crystal & symmetry & theory & result \\
\hline
Sr2HgWO6 & P21/c & DFT (r2SCAN) & V/N 14 Å³/atom \\
Lu$_3$CsO$_5$ & No. 47 & hybrid DFT (HSE06) & calculated E$_{gap}$ 5.4 eV \\
PdCs$_2$I$_3$Cl$_3$ & No. 160 & HSEsol & calculated E$_g$^dir 1.40 eV; ρ$_{calc}$ 4.45 g/cc; decomposition energy (negative if stable) 61 meV atom⁻¹ \\
Sn$_5$As$_2$Te$_8$ & No. 164 & r²SCAN+rVV10 & ΔH$_f$ -0.2 eV per atom \\